* hafnon (HfSiO4), substitutional Pd impurity at the Si site (PdSi): r2SCAN Bader charge of the Pd atom (defect charge +2) 1.58 e, Bader charge of the Pd atom (defect charge +1) 1.52 e, Bader charge of the Pd atom (defect charge 0) 1.37 e, Bader charge of the Pd atom (defect charge -1) 1.22 e, Bader charge of the Pd atom (defect charge -2) 0.93 e, Bader charge of the Pd atom (defect charge -3) 0.56 e
* adsorbed WCl on tetragonal WSi2(112) (Si termination, 4.8 I/nm² preadsorbed), 1.24 nm² cell: rev-vdW-DF2 net Bader charge on the adsorbate 0.03 e, work function change on adsorption -0.05 eV, highest harmonic wavenumber of the adsorbate 334 cm-1
* H/AlN(000-1), reaction Mg(C5H5)2(g) + H* → MgC5H5* + C5H6(g) (exchange with a surface group; the molecule's C atom bonds to the surface group's H atom, and the rest of the molecule stays on the surface) at a surface N atom, H on three top atoms in four, 1.00 nm² cell: rev-vdW-DF2//r²SCAN+rVV10 (remark: not checked against measurements) adsorption energy before reaction (negative if bound) -0.90 eV, reaction energy (from the separated reactants to the adsorbed products, before desorption) -0.65 eV, desorption energy of the gaseous product 0.58 eV
* Os (space group #194), vacancy-mediated migration of Ag, on Os's site, paired with a vacancy of Os: PBEsol on r²SCAN geometries (remark: the same calculation in r2SCAN missed its lab check on differences between solutes) activation energy of diffusion with equilibrium vacancies 6.16 eV, activation energy of diffusion at a fixed vacancy concentration 2.68 eV
* adsorbate-free Si(001)-(2x1), band of the bend of SnH bonded to three Si (2 modes per cell) at the reacting site after the step GeH4(g) → GeH3* + H* (at the two atoms of one dimer (bare Si and bare Sn)), 2.4 nm² cell: r²SCAN+rVV10 (remark: the product may have lower forms) harmonic wavenumber (intensity-weighted mean) 459 cm-1, harmonic wavenumber with D in place of H 325 cm-1
* GaN(10-10) with one F atop each top-layer Ga and one H atop each top-layer N, after 8.1 HF/nm² uptake, removal of one surface atom as NH3(g), 0.99 nm² cell: RPBE//r²SCAN+rVV10 (remark: not checked against measurements; a rebuilt layer, which a real surface needn't reach; an upper bound) removal energy (at the easiest site found, with any ligands taken from the surface) 0.59 eV
* Cu(iPr-amd) adsorbed on Al/Cu-terminated η2-CuAl(001) (axes b < c < a), iPr-amd: N,N'-diisopropylacetamidinate: optB88-vdW//rev-vdW-DF2 (remark: the same calculation in rev-vdW-DF2 missed its lab check) adsorption energy (negative if bound) -4.44 eV, formation energy (against Cu(s), CH4(g), NH3(g) and H2(g)) 5.02 eV
* amorphous InGaZnO_x (In/Ga/Zn molar ratio 2/2/1), O atom (neighbours Zn at 1.94 Å (which has 4 O), Zn at 1.97 Å (5 O), In at 2.04 Å (6 O)), defect-free, quenched sample 8, 1 eV broadening, energy scale calibrated to ZnO's measured peak: r²SCAN with a full core hole (remark: such values missed their lab check; a learned potential made the glass) peak energy of the O K-edge absorption (5th of 6 peaks) 543.3 eV, peak energy of the O K-edge absorption (6th of 6 peaks) 546.5 eV